Calculated properties

According to r2SCAN+rVV10, antimony(III) iodide (C2/m) has a total magnetic moment per atom of 0.00 μB/atom.

At the the Bethe-Salpeter equation (on r2SCAN's bands, from G0W0's gap) level, ordered Hf₀.₇₅Ti₀.₂₅O₂ (P2) (gap: G0W0) shows a theoretical first bright exciton energy (based on the G0W0 gap) of 4.78 eV.

According to DFT (r2SCAN), CaNi₂Si (P6₃/mmc) has a plasma energy (minimum over polarisation directions) of 2.67 eV, a flat-surface solar absorptance of 40 %, a localised surface plasmon Q factor (−ε1/ε2) for 633 nm light of 0.26, a reflectance (633 nm) of 51 %, a light transmittance τv of a layer of thickness 10 nm under daylight illumination of 40 % and a variation of reflectance R with polarisation at 633 nm of 7 points.

At the DFT (r2SCAN) level, Li2CaIr2 (I4/mmm) shows a theoretical density of 8.27 g/cm3, an energy relative to competing phases of 501 meV atom⁻¹, an atomization energy per atom of 3.76 eV per atom and a DOS at the Fermi level of 0.59 per eV per atom.

According to DFT (r2SCAN), Os₂TiSi (Fm3̄m) has a total magnetic moment per atom of 0.00 μB/atom.

At the DFT (r2SCAN) level, LuNi₅ (P6/mmm) shows a theoretical density of 10.04 g/cm3, an energy relative to competing phases of -18 meV atom⁻¹, an atomization energy per atom of 4.90 eV per atom and a DOS at the Fermi level of 0.72 per eV per atom.

According to DFT (r2SCAN), BaUO₂Br₅F (P1) has a formation energy per atom of -2.19 eV per atom.

According to HSE06 with spin-orbit coupling, AgHgGaTe₃ (Cm) has a fraction of the CBM spin texture along a single axis (HSE06) of 92 %, a CBM spin splitting (HSE06) of 15 meV, a bandgap calculated using HSE06 with SOC of 0.33 eV, a single-axis spin fraction at the valence band edge in HSE06 of 81 %, a VB-edge spin splitting Δv from HSE06 of 26 meV and an αR (CBM, HSE06) of 1.22 eV Å.